According to r2SCAN, monoclinic Pd6Au2In (#12) has a mean interband ε2 from 800 to 2500 nm of 48.

At the r2SCAN level, orthorhombic TaNi2Cu (#59) shows a mean interband ε2 from 800 to 2500 nm of 27.

At the r2SCAN level, tetragonal Zr2Se (#129) shows a mean interband ε2 from 800 to 2500 nm of 21.

According to r2SCAN, orthorhombic ScPt (#63) has a mean interband ε2 from 800 to 2500 nm of 26.

At the r2SCAN level, tetragonal ZrTaAs (#139) shows a mean interband ε2 from 800 to 2500 nm of 33.

At the r2SCAN level, orthorhombic Sc2Pd2Ge3 (#63) shows a mean interband ε2 from 800 to 2500 nm of 25.

According to r2SCAN, 211 MAX phase Zr2AlC has a mean interband ε2 from 800 to 2500 nm of 21.

At the r2SCAN level, hexagonal Sr2NiAgAs2 (#187) shows a mean interband ε2 from 800 to 2500 nm of 9.9.